Calculated properties

Crystal	Symmetry	Case	Theory	Remark	Result
pristine C54 TiSi2(001)	-	B atom (bonded to 3 C, and to Si of the surface) of intact adsorbed BMe3, adsorbate coverage of 0.64 per nm²	RPBE ΔSCF on r2SCAN+rVV10 geometries	not checked against measurements; the thin slab distorts; the surface is metastable, as it has a lower form; a bond of the surface opens	core-level B 1s binding-energy shift (relative to B bonded to 3 C in gaseous BMe3, after adding the adsorbate-free surface's work function) -3.74 eV
4H-CSi	-	(B_C–Sc_Si) defect complex, 4H polytype, charge 0, on the C site with 4 Si at 1.88 to 1.90 Å and the Si site with 4 C at 1.88 to 1.89 Å, atom: B with 3 Si at 1.91 to 1.96 Å and 1 Sc at 2.22 Å, part of the defect	r2SCAN ΔSCF	such values missed their lab check, which had only other elements; less sure, as charge may have moved towards the hole	core-level B 1s binding-energy shift (relative to B on Si's site at charge -1) -1.44 eV; final-state (screening) part of the B 1s shift (relative to B on Si's site at charge -1) -0.93 eV
zinc-blende SiGe	F-43m	B on Si's site next to Sb on Si's site, an ordered alloy, charge 0, atom: B with 4 Ge at 2.12 to 2.14 Å, part of the defect	PBEsol ΔSCF on r2SCAN geometries	such values missed their lab check, which had only other elements; one k-point can split like atoms by about 0.3 eV	core-level B 1s binding-energy shift (relative to B on Ge's site at charge -1) 0.66 eV
hydroxylated α-Al2O3(0001) surface with 15.3 bridging OH groups per nm²	-	B atom (in BCl; bonded to Cl, and to 3 O of the surface) of the adsorbed product of the step O-H* + O-BCl2* → (O)2BCl* + HCl (earlier: BCl3 binds at O-H and loses Cl as HCl), adsorbate coverage of 0.73 per nm²	r2SCAN ΔSCF on r2SCAN+rVV10 geometries	not checked against measurements; the product may have lower forms	core-level B 1s binding-energy shift (relative to B bonded to 3 Cl in gaseous BCl3) -3.33 eV; initial-state part of the B 1s shift (relative to B bonded to 3 Cl in gaseous BCl3) -2.63 eV; final-state (screening) part of the B 1s shift (relative to B bonded to 3 Cl in gaseous BCl3) -0.70 eV
hydroxylated (001) surface of monoclinic HfO2 with 7.6 bridging OH groups per nm²	-	B atom (bonded to 3 Cl, and to O of the surface) of intact adsorbed BCl3, adsorbate coverage of 0.95 per nm²	PBEsol ΔSCF on r2SCAN+rVV10 geometries	not checked against measurements	core-level B 1s binding-energy shift (relative to B bonded to 3 Cl in gaseous BCl3) -2.00 eV
zircon-type HfO4Si	-	(B_Si–V_O) defect complex, charge +1, atom: B with 3 O at 1.38 to 1.39 Å, part of the defect	HSE06 ΔSCF on r2SCAN geometries	such values missed their lab check, which had only other elements	core-level B 1s binding-energy shift (relative to B on Si's site at charge -1) 0.66 eV
MgO	-	(B_Mg–Ga_Mg) defect complex, charge 0, atom: B with 2 O at 1.38 Å and 1 Ga at 1.91 Å, part of the defect	HSE06 ΔSCF on r2SCAN geometries	such values missed their lab check, which had only other elements	core-level B 1s binding-energy shift (relative to B on Mg's site at charge +1) -2.85 eV
bare GaAs(110)	-	B atom (bonded to 3 F, and to As of the surface) of intact adsorbed BF3, coverage 0.74 per nm²	r2SCAN ΔSCF on r2SCAN+rVV10 geometries	not checked against measurements	core-level B 1s binding-energy shift (relative to B bonded to 3 F in gaseous BF3) -4.73 eV; initial-state part of the B 1s shift (relative to B bonded to 3 F in gaseous BF3) -0.70 eV; final-state (screening) part of the B 1s shift (relative to B bonded to 3 F in gaseous BF3) -4.03 eV